Simulation summary

Sr3In [Pnma], (010) surface
functional: r2SCAN
remark: on (010), next to Sr
ETS for N2 dissociation in r2SCAN: -0.28 eV

Sb3O4F7 [P21/m]
functional: HSE06
calculated Eg: 3.19 eV